DFT results

ordered Hf0.5Zr0.5S2 in P2/m | rev-vdW-DF2 | HfS2–ZrS2 mixing energy (R-3m endmembers as reference) 0.777 meV atom⁻¹